First-principles data

Crystal; System; Functional; Remark; Result
amorphous InGaZnO₄ with 6.9 OH/nm²; band of the O-H stretch of weakly hydrogen-bonded OH bonded to two Zn (one mode per cell) at the reacting site after the step O-H* + MoO2Cl2 → O-MoO2Cl* + HCl, A_cell = 1.2 nm²; PBEsol; "one small patch, and a learned potential made the glass; the product may have lower forms"; average length of the bonds undergoing the stretching vibration 0.979 Å
alpha-cristobalite SiO₂ (101) surface carrying 4.9 × 10¹⁴ single silanols/cm²; "band of the symmetric Si-O stretch of O bonded to two Si (mixed with the motion of the slab's own bonds; one mode per cell) at the reacting site after the step O-H* + SiPh(OMe)3 → O-SiPh(OMe)2* + MeOH, A_cell = 1.6 nm²"; PBEsol; "another conformer than in r2SCAN+rVV10; the product may have lower forms"; average length of the bonds undergoing the stretching vibration 1.622 Å
hydroxylated α-Al2O3(0001), with 15.3 bridging OH per nm²; band of the symmetric C-H stretch of CH3 bonded to Al (5 modes per cell) at the reacting site after the step O-SiMe3* + Al2Me6 → O-Al2Me5* + SiMe4 (earlier: SiMe3(NMe2) binds at O-H and loses NMe2 as HNMe2), 1.4 nm² cell; r2SCAN+rVV10; the product may have lower forms; "average length of the bonds undergoing the stretching vibration 1.098 Å; longitudinal Cartesian force constant between the bonded atoms 29.2 eV/Å²"
hydroxylated monoclinic HfO2(-111), with 2.3 terminal OH and 2.3 bridging OH per nm²; "band of the antisymmetric C-H stretch of CH2 bonded to Al and C (mixed with the antisymmetric C-H stretch of CH3 bonded to C; one mode per cell) at the reacting site after the step O-H* + AlEt3 → O-AlEt2* + C2H6, 1.3 nm² cell"; rev-vdW-DF2; the product may have lower forms; average length of the bonds undergoing the stretching vibration 1.107 Å
bare Mo(110); "band of the C-H stretch of CH3 bonded to Al and Mo (the lower in wavenumber of 2 such; one mode per cell) at the reacting site after the step AlMe3 → AlMe2* + Me*, 1.1 nm² cell"; r2SCAN+rVV10; the product may have lower forms; "average length of the bonds undergoing the stretching vibration 1.120 Å; longitudinal Cartesian force constant between the bonded atoms 23.5 eV/Å²"
otherwise uncovered (001) face of silicon in its 2×1 reconstruction; band of the symmetric Si-H stretch of SiH2 bonded to two Ge (one mode per cell) at the reacting site before the step SiH2* → SiH* + H* (bridging neighbouring atoms of two dimers in one row (Ge and Ge)), A_cell = 2.4 nm²; rev-vdW-DF2; -; average length of the bonds undergoing the stretching vibration 1.503 Å
(0001) surface of β-Si₃N₄ bearing 6.0 NH₂ and 6.0 NH per square nanometer; band of the symmetric C-H stretch of CH3 bonded to O (2 modes per cell) at the reacting site after the step N-H* + Si(nPr)(OMe)3 → N-Si(nPr)(OMe)2* + MeOH, A_cell = 1.5 nm²; rev-vdW-DF2; the product may have lower forms; average length of the bonds undergoing the stretching vibration 1.105 Å
bare Ru(0001); "band of the C-C stretch of CH bonded to two C and Ru (the highest in wavenumber of 5 such; 2 modes per cell) at the reacting site after the step RuCp2 → Ru(C5H5)* + C5H5*, 1.0 nm² cell"; r2SCAN+rVV10; the product may have lower forms; "average length of the bonds undergoing the stretching vibration 1.425 Å; longitudinal Cartesian force constant between the bonded atoms 27.9 eV/Å²"